{"compound": "Sc-Ag-In compound Sc4Ag3In", "space_group": "R-3m", "method": "r²SCAN", "computed band gap [eV]": 0.00}
{"compound": "Li2TeI6", "space_group": "R-3", "method": "HSE06", "computed band gap [eV]": 2.60}
{"compound": "SbTeI", "space_group": "P3m1", "method": "r2SCAN+D4", "computed band gap [eV]": 1.06, "experiment": "SbTeI (phase not stated): optical gap = 1.25 eV (along c, light polarised E parallel to c)"}
{"compound": "NaTlBaO3", "space_group": "C2/c", "method": "HSE06", "computed band gap [eV]": 2.41}
{"compound": "Ag16In7SbB8S32", "space_group": "P1", "system": "no spin", "method": "HSE06", "computed band gap [eV]": 1.91}
{"compound": "vanadium molybdenum oxide (V3MoO6)", "space_group": "R3", "method": "r2SCANh", "computed band gap [eV]": 1.15}
{"compound": "Sc-Nb-Ni-Sn compound ScNbNi2Sn2", "space_group": "R3m", "method": "HSE06", "computed band gap [eV]": 0.64}
{"compound": "Cu2Ga2Se3S", "space_group": "C2", "method": "an optimally tuned hybrid with spin-orbit coupling", "computed band gap [eV]": 1.68, "experiment": "CuGaS0.5Se1.5 (alloy, I-42d): optical gap = 1.67 eV (absorption)"}
{"compound": "PbGa2O5", "space_group": "Cmcm", "method": "HSE06", "computed band gap [eV]": 2.19}
{"compound": "ZrGeO4", "space_group": "I41/a", "method": "DD-RSH-CAM with spin-orbit coupling", "computed band gap [eV]": 6.92}
{"compound": "spinel ZnFe2O4", "space_group": "Fd-3m", "method": "HSE06", "computed band gap [eV]": 2.42, "experiment": "optical gap = 1.92 eV"}
{"compound": "lanthanum tin oxide (La3SnO6)", "space_group": "R-3", "method": "G0W0 with spin-orbit coupling", "computed band gap [eV]": 3.99}